First-principles data

## Y3Sc4InN8 (#6)
MACE-MPA-0 (machine-learned potential) results
minimum optical phonon frequency ω_min at the Γ point (imaginary modes negative): 98.87 1/cm

## WSi2 (tungsten disilicide) (#225)
TPSS results
remark: doubtful: it includes the strain energy of another functional's geometry
E − E(P6222): 903.3 meV/atom